{"compound": "Si dangling bond bonded to two C atoms and one N atom near the interface between nitrided SiO2 and 4H-SiC(11-20)", "system": "0.6 Å into the 4H-SiC from interface 2, total charge +1, reaction: Si-H + H on an anion → bare Si + H2", "method": "hybrid DFT (HSE06)", "remark": "one path at one site in one model; the reactants have a lower arrangement; this method missed its lab check", "energy of the initial state relative to the neutral dangling bond alone, H2 in the gas and a hole at the valence edge of 4H-SiC [eV]": -1.86}